DFT results

- Cu substituting for Si at the coincidence interface of Si-terminated CoSi2(111) with Si-terminated 3C-SiC(111), substituting on the most compressed Si site, one solute atom per 1.10 nm², matched at 9:13 surface cells, rotated by 13.9°, SiC strained by 1.5% and 1.5%: r2SCAN meta-GGA (remark: not checked against measurements; an idealized interface, with no sites tried inside the SiC) segregation energy from a substitutional site in bulk CoSi2 (negative if bound) -0.02 eV
- 0°-aligned CdCl2-on-HfSe2 heterobilayer in the AbC AbC registry, sites lettered from the bottom, anions in capitals, strained to a common lattice: optB86b-vdW (remark: not checked against measurements; sensitive to the choice of valence shells) interlayer spacing between the facing atomic planes 3.044 Å
- the reaction CH3OH* → CH2OH* + H* on Mo(321) precovered with 2.7 CH2CHCH2 per nm², 1.11 nm² cell: harmonic transition-state theory on rev-vdW-DF2 (remark: this method missed its lab check on clean surfaces' barriers; the layer rearranges into a higher form than its reference, and a lower one may exist) log10 of the forward rate constant in s⁻¹ (200 °C) 6.9, log10 of the forward rate constant in s⁻¹ (300 °C) 7.9, log10 of the forward rate constant in s⁻¹ (400 °C) 8.6, log10 of the backward rate constant in s⁻¹ (300 °C, per site at unit coverages) 1.7
- one additional He atom incorporated in an amorphous Ti37Al27C36 matrix, mean over cells, without zero-point energy: PBEsol on rescaled r2SCAN geometries (remark: not checked against measurements; a site's energy may be too low, if the glass itself settled; a cell of the glass isn't fully settled; the settled glass's own saddles weren't calculated, which makes the barrier unsure; a most stable site has a host atom moved to another place, and a lower one may have been missed; for H in metallic glasses such barriers are mostly above the measured ones; a learned potential made the glass) activation energy of diffusion 1.30 eV